DFT results

We ran mBEEF on TaTiSi (P-62m) (on the lattice of ZrTiSi) and found that its D(E) averaged from about 0.2 eV below to about 0.2 eV above E_F is 0.785 states/eV per atom. When OsPd5 (Cmmm, No. 65) is calculated with PBEsol, the D(E) averaged from about 0.2 eV below to about 0.2 eV above E_F is 1.202 states/eV per atom, the G_Hill is 95.42 GPa, the VRH-averaged elastic modulus E is 252.2 GPa, the ν_VRH is 0.321, the isotropic aggregate V_P is 5.106 km s⁻¹ and the S-wave velocity of the polycrystalline material is 2.620 km s⁻¹. When Ga2B2N2SbAs (Cm) is calculated with optB88-vdW, the D(E) averaged from about 0.2 eV below to about 0.2 eV above E_F is 0.083 states/eV per atom. We ran r2SCAN on Mo4N3 (R-3m, No. 166) and found that its D(E) averaged from about 0.2 eV below to about 0.2 eV above E_F is 0.577 states/eV per atom.